Simulation summary

* magnesium monoxide (MgO), point defect Ag_i: HSE06 zero-phonon line (ZPL) for hole capture at q = 0 5.64 eV, relaxation energy E_rel (hole capture, initial charge 0) 0.80 eV, mean phonon energy of the q → q + 1 hole-capture transition with q = 0 84 meV, classical barrier for nonradiative hole capture in charge state 0 7.36 eV, luminescence peak if a centre of charge 0 captures a hole radiatively 4.84 eV, full width at half maximum of the emission band at room temperature for hole capture at charge 0 0.63 eV
* monoclinic hafnium(IV) oxide [No. 14], Si_Hf–v_O: PBE0 (remark: some electrons of Si_Hf(-2) may be the host's own) binding energy (Si_Hf^-2 + v_O^0 ⇌ (Si_Hf-v_O)^-2, energy released on pairing) 0.78 eV
* (001)-oriented CFeMgY2 surface [No. 123], MgFe-terminated, with Y2C beneath: r2SCAN vacuum work function 3.61 eV
* carbon (C) [No. 227], N_C–S_C: HSE06 (remark: N_C–S_C(-1) has rearranged away from the named sites; N_C–S_C(-2) has rearranged away from the named sites; at or just beyond a band edge in HSE06) ε(-2/-1) − Ev 5.32 eV, Ec − ε(-2/-1) -0.01 eV